WC (P-6m2), WC structure, strained along the (0001) normal, in-plane lattice vectors fixed; DFT-r2SCAN (remark: past the first instability in r2SCAN); d(W–C) of the most stretched bond at tensile strain ε = 15%: 2.342 Å; d(W–C) of the most stretched bond at tensile strain ε = 18%: 2.372 Å; d(W–C) of the most stretched bond at tensile strain ε = 21%: 2.402 Å; d(W–C) of the most stretched bond at tensile strain ε = 24%: 2.432 Å; d(W–C) of the most stretched bond at tensile strain ε = 27%: 2.463 Å; d(W–C) of the most stretched bond at tensile strain ε = 30%: 2.495 Å